DFT results

MACE-MPA-0 (machine-learned potential) gives Sc2GaP [Cmcm, no. 63] ((001) biaxial strain, ε = +1%) a lowest optical phonon frequency at Γ (imaginary shown as negative) of 79.64 cm-1.
SevenNet-l3i5 (machine-learned potential) predicts that barium monoferrite (BaFe2S4) [I4/m, no. 87] has a lowest optical phonon frequency at Γ (imaginary shown as negative) of 50.71 cm-1.
r²SCAN predicts that Te (tellurium) [P3_121, no. 152] has a lowest optical phonon frequency at Γ (imaginary shown as negative) of 81.51 cm-1.
PBEsol gives Na2AsPS4 [P1, no. 1] (uniaxial strain ε = +1% along [001]) a lowest optical phonon frequency at Γ (imaginary shown as negative) of 56.58 cm-1, a ⟨ε_∞⟩ of 5.730 and a long-wavelength index of refraction (isotropic average) of 2.394.
HSE06 gives hcp Ru [P63/mmc] (+2% uniaxial strain along [1-100]) a lowest optical phonon frequency at Γ (imaginary shown as negative) of 210.7 cm-1.
r²SCAN predicts that chalcopyrite magnesium silicon arsenide has a lowest optical phonon frequency at Γ (imaginary shown as negative) of 85.98 cm-1, a lattice thermal conductivity at room temperature, averaged over x, y and z of 21.88 W/(m K), a κ_ph(300 K) perpendicular to the c axis of 21.84 W/(m K), a lattice thermal conductivity parallel to c (300 K) of 21.94 W/(m K) and a directionally averaged lattice thermal conductivity at room temperature without isotope scattering of 22.14 W/(m K).
PBEsol gives MgAuCuSn [F-43m, no. 216] a lowest optical phonon frequency at Γ (imaginary shown as negative) of 68.34 cm-1.
PBEsol predicts that VSe (vanadium monoselenide) [P6_3/mmc, no. 194] ((0001) biaxial strain, ε = -0.8%) (remark: not the ground state) has a lowest optical phonon frequency at Γ (imaginary shown as negative) of 151.6 cm-1.
BLYP predicts that MgHfIrZn [F-43m, no. 216] has a lowest optical phonon frequency at Γ (imaginary shown as negative) of 92.74 cm-1.
PET-OMat-S (machine-learned potential) predicts that SrAuCuGe2 [I-4m2, no. 119] has a lowest optical phonon frequency at Γ (imaginary shown as negative) of 24.38 cm-1.
PBEsol predicts that TaNbV2N4 [Pmm2, no. 25] has a lowest optical phonon frequency at Γ (imaginary shown as negative) of 193.0 cm-1.
r²SCAN gives V2MoCr [F-43m] (+3% biaxial strain in the (001) plane, other dimensions held) a lowest optical phonon frequency at Γ (imaginary shown as negative) of 218.7 cm-1.